Computed values

Task: estimate the DFT-PBEsol result for KSnAs (10-10) in P6_3mc (10.7 Å thick film).
Answer: work function φ 3.10 eV